DFT results

At the HSE06 level, As on Si's site next to Zn on Si's site in diamond cubic Si (Fd-3m) (charge +1, spin 1, about C3v symmetry, nucleus: Si with 3 Si at 2.33 to 2.35 Å and 1 Zn at 2.44 Å, 2.44 Å from the atom with the most spin, mean of 3 alike) (remark: the ground state is unsure; probably depends on the cell's size; the isotropic part lacks core polarization) shows a ²⁹Si a_iso of -27.3 MHz and an anisotropic ²⁹Si hyperfine constant b (A∥ = a + 2b) of -13.8 MHz.
According to PBEsol on HSE06 geometries, a vacancy of C next to a vacancy of C in 3C-SiC (F-43m) (3C polytype, charge +1, spin 1/2, about Cs symmetry, nucleus: Si with 3 C at 1.87 to 1.91 Å and 1 Si at 2.63 Å, with the most spin, mean of 2 alike) (remark: the isotropic part lacks core polarization) has a ²⁹Si a_iso of -163 MHz and an anisotropic ²⁹Si hyperfine constant b (A∥ = a + 2b) of -21.8 MHz.
At the DD-PBE0 on HSE06 geometries level, a Si vacancy defect adjacent to the H interstitial in alpha-quartz SiO2 (charge 0, spin 1/2, about C1 symmetry, nucleus: Si with 4 O at 1.60 to 1.62 Å, 3.6 Å from the atom with the most spin) (remark: the isotropic part lacks core polarization) shows a ²⁹Si a_iso of -0.17 MHz and an anisotropic ²⁹Si hyperfine constant b (A∥ = a + 2b) of -0.30 MHz.
According to r²SCAN on HSE06 geometries, an O atom occupying a N lattice site adjacent to the O interstitial in β-Si3N4 (charge 0, spin 1/2, on the N site with 3 Si at a mean 1.73 Å, about Cs symmetry, nucleus: Si with 4 N at 1.73 to 1.77 Å, 2.49 Å from the atom with the most spin) (remark: the isotropic part lacks core polarization) has a ²⁹Si a_iso of -2.79 MHz and an anisotropic ²⁹Si hyperfine constant b (A∥ = a + 2b) of -0.60 MHz.
At the r²SCAN on HSE06 geometries level, a B atom occupying a Si lattice site in sinoite (Si2N2O) (charge 0, spin 1/2, about C1 symmetry, nucleus: Si with 1 O at 1.61 Å and 3 N at 1.69 to 1.81 Å, 1.81 Å from the atom with the most spin, mean of 2 alike) (remark: the isotropic part lacks core polarization) shows a ²⁹Si a_iso of 25.2 MHz and an anisotropic ²⁹Si hyperfine constant b (A∥ = a + 2b) of 0.32 MHz.